First-principles data

Compound; Space group; Method; Result
Al2AsP; #122; r2SCAN+rVV10; net spin moment 0.00 μB/atom
alpha-divanadium pentoxide; #59; r2SCAN+U; "average sound velocity vm 3.34 km/s; fastest elastic wave speed in any crystal direction 8.58 km/s; slowest speed of sound in any crystal direction 2.14 km/s; polycrystalline specific acoustic impedance ρv_L 19.3 MRayl; minimum lattice thermal conductivity at room temperature (Cahill model) 1.07 W/m·K"